When rhombohedral Sr3Pd7Ga2 (space group No. 166) is calculated with r²SCAN, the unscreened plasma energy of the conduction electrons is 3.36 eV, the minimum unscreened plasma energy over polarizations is 2.67 eV, the first (lowest) plasmon energy is 7.97 eV, the plasmonic quality factor −ε1/ε2 at 633 nm is 0.13, the solar-weighted absorptance of an optically thick sample is 41 % and the luminous transmittance T_lum for a 10 nm thin film is 28 %.
When tetragonal TaNi5Zn4 (space group No. 123) is calculated with r²SCAN, the unscreened plasma energy of the conduction electrons is 5.14 eV, the minimum unscreened plasma energy over polarizations is 5.03 eV, the first (lowest) plasmon energy is 14.35 eV, the plasmonic quality factor −ε1/ε2 at 633 nm is 0.49, the solar-weighted absorptance of an optically thick sample is 36 % and the luminous transmittance T_lum for a 10 nm thin film is 31 %.
When trigonal Sr2In7 (space group No. 164) is calculated with r²SCAN, the unscreened plasma energy of the conduction electrons is 4.74 eV, the minimum unscreened plasma energy over polarizations is 3.45 eV, the first (lowest) plasmon energy is 10.96 eV, the plasmonic quality factor −ε1/ε2 at 633 nm is 0.68, the solar-weighted absorptance of an optically thick sample is 30 % and the luminous transmittance T_lum for a 10 nm thin film is 22 %.
When hexagonal YPt3Zn2 (space group No. 194) is calculated with r²SCAN, the unscreened plasma energy of the conduction electrons is 5.07 eV, the minimum unscreened plasma energy over polarizations is 4.07 eV, the first (lowest) plasmon energy is 12.60 eV, the plasmonic quality factor −ε1/ε2 at 633 nm is 0.66, the solar-weighted absorptance of an optically thick sample is 37 % and the luminous transmittance T_lum for a 10 nm thin film is 37 %.
We ran r²SCAN on tetragonal Ba2Au5Ga (space group No. 107) and found that its unscreened plasma energy of the conduction electrons is 4.12 eV, its minimum unscreened plasma energy over polarizations is 2.89 eV, its first (lowest) plasmon energy is 8.31 eV, its plasmonic quality factor −ε1/ε2 at 633 nm is 0.03, its solar-weighted absorptance of an optically thick sample is 42 % and its luminous transmittance T_lum for a 10 nm thin film is 31 %.
We ran r²SCAN on trigonal CaY2S3 (space group No. 164) and found that its unscreened plasma energy of the conduction electrons is 3.51 eV, its minimum unscreened plasma energy over polarizations is 1.77 eV, its first (lowest) plasmon energy is 2.57 eV, its optical transparency window width ΔE above the plasmon is 1.23 eV, its plasmonic quality factor −ε1/ε2 at 633 nm is 1.5 and its solar-weighted absorptance of an optically thick sample is 39 %.
When Ag2ZnGa3 (space group C2/m) is calculated with r²SCAN, the unscreened plasma energy of the conduction electrons is 7.89 eV, the minimum unscreened plasma energy over polarizations is 6.62 eV, the first (lowest) plasmon energy is 12.05 eV, the plasmonic quality factor −ε1/ε2 at 633 nm is 1.4, the solar-weighted absorptance of an optically thick sample is 16 % and the luminous transmittance T_lum for a 10 nm thin film is 17 %.
We ran r²SCAN on CaPdPtIn5 (space group Imm2) and found that its unscreened plasma energy of the conduction electrons is 4.82 eV, its minimum unscreened plasma energy over polarizations is 4.50 eV, its first (lowest) plasmon energy is 12.17 eV, its plasmonic quality factor −ε1/ε2 at 633 nm is 0.57, its solar-weighted absorptance of an optically thick sample is 34 % and its luminous transmittance T_lum for a 10 nm thin film is 22 %.
When tetragonal PrIrIn5 (space group No. 123) is calculated with r²SCAN, the unscreened plasma energy of the conduction electrons is 4.81 eV, the minimum unscreened plasma energy over polarizations is 4.13 eV, the first (lowest) plasmon energy is 12.34 eV, the solar-weighted absorptance of an optically thick sample is 41 %, the luminous transmittance T_lum for a 10 nm thin film is 20 % and the spectral width of the hyperbolic regime is 0.00 eV.
When tetragonal La4AgIn3 (space group No. 123) is calculated with r²SCAN, the unscreened plasma energy of the conduction electrons is 3.25 eV, the first (lowest) plasmon energy is 11.41 eV, the plasmonic quality factor −ε1/ε2 at 633 nm is 0.16, the solar-weighted absorptance of an optically thick sample is 40 %, the luminous transmittance T_lum for a 10 nm thin film is 24 % and the spectral width of the hyperbolic regime is 0.00 eV.
We ran r2SCAN+U on Cu3ZnNi4O12 (space group Im-3) and found that its unscreened plasma energy of the conduction electrons is 2.60 eV, its first (lowest) plasmon energy is 7.28 eV, its solar-weighted absorptance of an optically thick sample is 60 %, its luminous transmittance T_lum for a 10 nm thin film is 52 % and its mean ε2 over 800–2500 nm (interband only, no Drude term) is 16.
When trigonal La3Rh2 (space group No. 164) is calculated with r²SCAN, the unscreened plasma energy of the conduction electrons is 3.61 eV, the minimum unscreened plasma energy over polarizations is 3.21 eV, the first (lowest) plasmon energy is 10.87 eV, the solar-weighted absorptance of an optically thick sample is 46 %, the luminous transmittance T_lum for a 10 nm thin film is 25 % and the spectral width of the hyperbolic regime is 0.00 eV.
When Hf7Co2Sn2 (space group Imm2) is calculated with r²SCAN, the unscreened plasma energy of the conduction electrons is 3.49 eV, the minimum unscreened plasma energy over polarizations is 1.38 eV, the first (lowest) plasmon energy is 17.00 eV, the solar-weighted absorptance of an optically thick sample is 45 %, the luminous transmittance T_lum for a 10 nm thin film is 25 % and the spectral width of the hyperbolic regime is 0.00 eV.
When tetragonal ordered Mg0.2Zn0.8Ag (space group No. 123) is calculated with r²SCAN, the unscreened plasma energy of the conduction electrons is 8.63 eV, the minimum unscreened plasma energy over polarizations is 7.86 eV, the plasmonic quality factor −ε1/ε2 at 633 nm is 1.6, the solar-weighted absorptance of an optically thick sample is 18 %, the luminous transmittance T_lum for a 10 nm thin film is 37 % and the spectral width of the hyperbolic regime is 0.00 eV.
We ran r²SCAN on tetragonal La2CuGa10 (space group No. 139) and found that its unscreened plasma energy of the conduction electrons is 4.56 eV, its minimum unscreened plasma energy over polarizations is 1.97 eV, its first (lowest) plasmon energy is 13.61 eV, its plasmonic quality factor −ε1/ε2 at 633 nm is 0.16, its solar-weighted absorptance of an optically thick sample is 35 % and its luminous transmittance T_lum for a 10 nm thin film is 14 %.
When monoclinic Zr3PSe3 (space group No. 11) is calculated with r²SCAN, the unscreened plasma energy of the conduction electrons is 2.96 eV, the minimum unscreened plasma energy over polarizations is 1.18 eV, the first (lowest) plasmon energy is 18.91 eV, the solar-weighted absorptance of an optically thick sample is 56 %, the luminous transmittance T_lum for a 10 nm thin film is 38 % and the spectral width of the hyperbolic regime is 0.32 eV.